Simulation summary

When TiSnSrBaO6 in F-43m, cubic (P = 5 GPa) is calculated with DFT-PBEsol, the lattice constant a is 7.967 Å, the density is 6.403 g/cm³, the mean distance to the nearest neighbour is 2.127 Å and the mean distance from the Sn site to its 6 nearest neighbours is 2.041 Å.